Calculated properties

Q: What does r²SCAN give for an In atom (bonded to 5 O; 2.51 Å from the defect) at interstitial H (charge -1; as a hydroxyl; nearest metals In at 2.5 Å, Ga at 2.6 Å, Ga at 2.7 Å, In at 2.8 Å and Ga at 2.9 Å) in amorphous InGaZnO4 (a-InGaZnO4) (remark: such values missed their lab check, which had only other elements; a learned potential made the glass; metals trap two of the electrons, and in HSE06 such forms are almost never as stable as charge +1)?
A: The ¹¹⁵In quadrupolar coupling constant C_Q is 305 MHz and the EFG asymmetry parameter η is 0.64.